Computed values

Calculations on near-interfacial V_O defect containing 2 added H atoms, a-SiO2 on a-InGaZnO4 (0.3 Å into the a-SiO2 from interface 1) with r2SCAN (remark: one site in one model; shallow levels aren't counted; the passivant doesn't stay bonded at the defect; its depth differs with its charge) yield a stable charge state q at EF = EV (amorphous InGaZnO4) of 4 e and a stable charge state at the CBM of amorphous InGaZnO4 of 2 e.